First-principles data

- methylated amorphous SiO2 (a model of SiOCH), with 2.8 Si-CH3 and 1.4 OH per nm², reaction O-H* + AsH3 → O-AsH2* + H2, 1.45 nm² cell, gas at 10 Pa: transition-state theory on rev-vdW-DF2//r2SCAN+rVV10 (remark: not checked against measurements; one patch of a glass that a learned potential made; the slab may have a lower form) 250 °C desorption rate constant of the gaseous product, as log10(k/s⁻¹) 12.5
- H-covered Si0.5Ge0.5(100)-(2×1) in which both atoms of every dimer carry one H each, reaction Ge-H* + Ge2H6 → Ge-GeH2(GeH3)* + H2, 1.22 nm² surface unit cell, gas-phase pressure of 10 Pa: transition-state theory on optB88-vdW//r2SCAN+rVV10 (remark: not checked against measurements; one random arrangement of the alloy) 250 °C desorption rate constant of the gaseous product, as log10(k/s⁻¹) 12.4
- amorphous HfO2 with 6.7 OH/nm², reaction [C4H9O3P]H* + HfI4 → [C4H9O3P]HfI3* + HI at a full inhibitor layer of butylphosphonic acid (bound by BuPO3H2 + OH* → PC4H10O3* + H2O; 3.3 per nm²), less one molecule per cell,, 1.19 nm² surface unit cell, gas-phase pressure of 10 Pa: transition-state theory on r2SCAN+rVV10 (remark: not checked against measurements; one patch of a glass that a learned potential made; with estimated vibrations) 250 °C desorption rate constant of the gaseous product, as log10(k/s⁻¹) 8.2, log10 of the reaction probability per impingement at T = 250 °C 0.0
- hydroxylated monoclinic ZrO2(-111) facet bearing 4.5 bridging OH groups per square nanometer, reaction C4H9O2* + H* → C4H10O2 at a full inhibitor layer of butanal (bound by butanal + H* → C4H9O*; 3.0 per nm²), in-plane cell area 1.33 nm²: transition-state theory on r2SCAN+rVV10 (remark: this method missed its lab check on layers' densities and losses; the reference surface relaxed to a lower form) 250 °C desorption rate constant of the gaseous product, as log10(k/s⁻¹) 1.8
- a-Si2N2O with NH2, OH and NH surface densities of 1.7, 3.4 and 3.4 nm⁻², reaction Ru(tmm)(CO)3 → Ru(tmm)(CO)2* + CO (Ru(tmm)(CO)3 = tricarbonyl(trimethylenemethane)ruthenium) at a full inhibitor layer of (dimethylamino)trimethylsilane (bound by SiMe3(NMe2) + H* → SiC3H9* + C2H7N; 2.5 per nm²), less one molecule per cell,, 1.18 nm² surface unit cell, gas-phase pressure of 10 Pa: transition-state theory on r2SCAN+rVV10 (remark: not checked against measurements; its edge-sharing tetrahedra may be unusually reactive; one patch of a glass that a learned potential made; the slab has a lower form; with estimated vibrations) 250 °C desorption rate constant of the gaseous product, as log10(k/s⁻¹) 10.9, log10 of the reaction probability per impingement at T = 250 °C -17.0
- Si(100)-(2×1), with one H on each dimer atom, carrying the product of Si-H* + MoCl5 → Si-MoCl4* + HCl, reaction MoCl4* + H2 → MoHCl3* + HCl, 1.18 nm² surface unit cell, gas-phase pressure of 10 Pa: transition-state theory on r2SCAN+rVV10 (remark: not checked against measurements) 250 °C desorption rate constant of the gaseous product, as log10(k/s⁻¹) 12.5, log10 of the reaction probability per impingement at T = 250 °C -10.4
- amorphous Al2O3 with 7.2 OH/nm², reaction C2F3O2* + H* → CF3COOH at a full inhibitor layer of CF3COOH (bound by CF3COOH + OH* → C2O2F3* + H2O; 3.6 per nm²), in-plane cell area 1.11 nm²: transition-state theory on r2SCAN+rVV10 (remark: this method missed its lab check on layers' densities and losses; one patch of a glass that a learned potential made; the slab has a lower form) 250 °C desorption rate constant of the gaseous product, as log10(k/s⁻¹) 9.4
- Ge(100)-(2×1), with one H on each dimer atom, reaction Ge-H* + Ge2H6 → Ge-GeH2(GeH3)* + H2, 1.28 nm² cell, gas at 10 Pa: transition-state theory on ωB97M-V//r2SCAN+rVV10 (remark: not checked against measurements) 250 °C desorption rate constant of the gaseous product, as log10(k/s⁻¹) 11.6
- 4H-SiC(0001) slab with every top-layer silicon atom terminated by one hydrogen atom, reaction Si-H* + BuSH → Si-SBu* + H2 (BuSH = butanethiol), 0.98 nm² surface unit cell, gas-phase pressure of 10 Pa: transition-state theory on rev-vdW-DF2//r2SCAN+rVV10 (remark: not checked against measurements; on the hexagonally stacked one of this polytype's two terraces) 250 °C desorption rate constant of the gaseous product, as log10(k/s⁻¹) 11.8
- amorphous TiO2 with 4.1 OH/nm², reaction C5H13O3Si* + H2O → C5H14O3Si + OH* at a full inhibitor layer of trimethoxy(propyl)silane (bound by Si(nPr)(OMe)3 + H* → SiC5H13O2* + CH4O; 2.0 per nm²), 1.46 nm² surface unit cell, gas-phase pressure of 10 Pa: transition-state theory on r2SCAN+rVV10 (remark: this method missed its lab check on layers' densities and losses; one patch of a glass that a learned potential made; the reference surface relaxed to a lower form; with estimated vibrations) 250 °C desorption rate constant of the gaseous product, as log10(k/s⁻¹) 7.7, log10 of the reaction probability per impingement at T = 250 °C -10.2